DFT results

HISS predicts that hydrogen interstitial in low-density a-InGaZnO4 with a density of 5.53 g cm⁻³ (168-atom sample no. 5) (remark: a learned potential made the glass; the activation energy is too high, to judge by measurements) has a long-range diffusion barrier relative to the most stable site, q = +1 of 1.75 eV.
HISS predicts that V_O defect in amorphous In-Ga-Zn oxide, In/Ga/Zn = 5/1/3 (168-atom sample no. 6) (remark: a learned potential made the glass; not checked against measurements) has a long-range diffusion barrier relative to the most stable site, q = +2 of 1.57 eV.